Computed values

omega-FeCu2Al7
functional: PBEsol
superconducting critical temperature Tc at μ* = 0.10: 0.26 K
superconducting critical temperature Tc at μ* = 0.16: 0.00 K